Simulation summary

Crystal; Space group; System; Theory; Remark; Result
cubic CoFe₃N₄(221) surface; P-43m; -; DFT (r2SCAN); -; E_surf 1.52 J m-2
SrNi4O8; R-3m; -; r2SCAN+U; -; "G 53 GPa; elastic modulus 135 GPa"
hexagonal NaB₃C₂N₂; P-6; -; DFT (r2SCAN); -; calculated smallest direct gap 2.14 eV
triclinic NiNb₇V₇AsO₃₂; P1; -; r2SCAN+U; -; calculated bandgap energy 0.30 eV
Hg2GeSiAs4; I-4; -; r2SCAN+rVV10; -; net magnetic moment μ 0.00 μ_B/atom
rhombohedral La₈YGa₇O₂₄(11-20) surface; R-3; -; DFT (r2SCAN); -; E_surf 1.16 J m-2
ZnBeGeSiN4; Pmc21; -; hybrid DFT (HSE06); -; mean atomic volume 9.7 Å^3/atom
tetragonal Lu₄Te₅; I4/m; -; DFT (r2SCAN); -; "G 34 GPa; elastic modulus 83 GPa"
tetragonal Ba₂LuHfHO₅; P4/mmm; -; DFT (r2SCAN); -; "crystal density 7.84 g cm⁻³; energy relative to competing phases 25 meV/atom; cohesive energy (E_coh) 6.28 eV atom⁻¹"
monoclinic GeAs; C2/c; -; r2SCANh; -; formation energy -0.04 eV atom⁻¹
La32CTe23; I-4; (103) surface; r2SCAN+rVV10; perhaps lowered by a distortion; E_surf 0.93 J m-2
trigonal MnTi₂N₃; P-3m1; -; DFT (r2SCAN); -; formation energy -1.47 eV atom⁻¹